Simulation summary

r²SCAN predicts that CdSnO$_3$ (R32) (R3 atomic arrangement with 75% mixed pairs) has an energy per atom referenced to the R-3-ordered phase with 25% unlike pairs of 45.10 meV atom⁻¹.
HSE gives MgTiO$_3$ (R32) (R32 atomic arrangement with 12% mixed pairs) an energy per atom referenced to the R-3-ordered phase with 25% unlike pairs of 188.4 meV atom⁻¹.